Simulation summary

We ran HSE06 on Ga-site Re (Re$_{Ga}$) in GaAlSb$_{2}$ (P$\bar{4}$m2) (an ordered alloy) and found that its shortest Re–Sb separation, defect charge +1 is 2.59 Å, its displacement of Re from the lattice site in charge state +1 is 0.03 Å, its shortest Re–Sb separation, defect charge 0 is 2.57 Å and its displacement of Re from the lattice site in charge state 0 is 0.00 Å.